DFT results

Formula	System	Theory	Remark	ΔG(separated reactants → reactant complex) at 25 °C [kJ mol⁻¹]	G(first intermediate, adduct) − G(separated reactants) at 25 °C [kJ mol⁻¹]	Relative Gibbs energy of the adduct INT2 (25 °C, separated reactants as zero) [kJ mol⁻¹]	ΔG‡(TS3) relative to separated reactants (Ge–O scission + 2 H transfers, 25 °C) [kJ mol⁻¹]	Gibbs energy ΔG of the post-reactive complex relative to the reactants at infinite separation (25 °C) [kJ mol⁻¹]
aqueous cleavage of the Ge-O bond of Ge(GeH3)2(OH)-OGeH3 (a cluster model of germanium's native oxide) by H2O2 (keeping its O-O bond)	explicit solvation by 3 further H2O, 1 mol dm⁻³ etchant, by an associative mechanism	LC-ωPBE-D3(BJ)/SMD//B3LYP-D4	this method missed its lab check	16.4	91.8	85.6	89.6	26.0